Computed values

At the r²SCAN+rVV10 level, C8H8HgN4S2 (#43) shows an occupation n_5d per Hg atom of 9.9, an occupied Hg 5d band center relative to the valence band maximum of -5.69 eV, an occupation n_2p per C atom of 2.6, an occupied C 2p band center relative to the valence band maximum of -4.83 eV, an occupation n_2p per N atom of 3.5 and an occupied N 2p band center relative to the valence band maximum of -3.49 eV.

According to r2SCAN, NaBaAlF6 (#33) has an electron effective mass m* of 0.56 m0.

At the r2SCAN level, In3Sn2Bi (#11) shows a volume of 28 Å^3/atom.

According to r2SCAN, Mg3Rh2PdSn3 (#189) has a volume-normalised absorption cross-section of a small spherical particle in water over 400–700 nm of 16 μm²/μm³ and a volume-normalised absorption cross-section of a small spherical particle in water over 700–1350 nm of 5.6 μm²/μm³.

At the r²SCAN+U level, KFe3(HAsO4)2(AsO4)2 (#15) shows an energy above hull (E_hull) of 0.0 meV atom⁻¹ and a ρ_calc of 3.72 g cm⁻³.

According to r²SCAN+rVV10, CsThS2F (#11) has a Pugh ratio (K/G) of 2.86, a longitudinal elastic wave velocity (vl) of 2.93 km s⁻¹, a transverse acoustic velocity of 1.43 km s⁻¹, an average acoustic velocity of 1.61 km s⁻¹, a Debye temperature of 152 K and a minimum lattice thermal conductivity κ_min of 0.33 W/m·K.

According to r2SCAN, recoil-free γ-ray resonance absorption by gadolinium-155 in GdNiGe2 (#63) has a gadolinium isomer shift δIS (rel. to source in SmPd3 matrix) of 0.64 mm/s, a quadrupole coupling eQV_zz at the Gd site of 2.27 mm/s, a principal EFG component Vzz at the Gd site of 5.17 ×10²¹ V/m² and an EFG asymmetry parameter η at the Gd site of 0.43.

At the r²SCAN+rVV10 level, Fr2Te (#225) shows a stiffness coefficient c11 of 17.3 GPa, a stiffness coefficient c12 of 8.9 GPa and a stiffness coefficient c44 of 3.1 GPa.

At the r²SCAN+rVV10 level, K3Dy2HoSe6 (#12) shows a volume of 28 Å^3/atom.

At the r2SCAN level, Ba2MgAl3Ge4 (#115) shows an average QTAIM atomic volume of Ba of 26.5 Å³, an average QTAIM atomic volume of Mg of 7.5 Å³, an average QTAIM atomic volume of Al of 13.0 Å³ and an average QTAIM atomic volume of Ge of 33.6 Å³.

According to r2SCAN, Pd7Te4 (#18) has a bare plasma frequency ωpl of 2.20 eV, a √⟨v_F²⟩ of 2.83 ×10⁵ m/s, a resistivity–mean free path product (ρλ) of 30.8 ×10⁻¹⁶ Ω m², an ωp,min of 2.08 eV, a Drude plasma energy (maximum over directions) of 2.28 eV and an electrical resistivity times electron mean free path (ρ·λ) for transport along the best axis of 29.2 ×10⁻¹⁶ Ω m².

According to HSE06, MgHgTe2 (P3m1) has a calculated band gap of 1.0 eV.

At the r²SCAN+rVV10 level, Cs2Li2PaTe4 (#12) shows a Pugh ratio (K/G) of 1.74, a longitudinal elastic wave velocity (vl) of 2.88 km s⁻¹, a transverse acoustic velocity of 1.64 km s⁻¹, an average acoustic velocity of 1.82 km s⁻¹, a Debye temperature of 165 K and a minimum lattice thermal conductivity κ_min of 0.32 W/m·K.

At the r²SCAN+U level, NiZr4(PO4)6 (Pc) shows a formation enthalpy of -3.0 eV/atom.

According to HSE06, Ba3BiFe2O8 (#164) has a calculated lowest direct bandgap of 1.64 eV and a calculated band gap with SOC of 1.50 eV.

At the r2SCAN level, ScMgCu4Sn2 (#123) shows an interband imaginary permittivity ε″ at 3 eV of 14 and an interband imaginary permittivity ε″ at 5 eV of 7.1.